First-principles data

Within PET-OMat-S (machine-learned potential), ZrGe4SiN8 (space group #160) is found to have a V/N of 10.7 Å³/atom.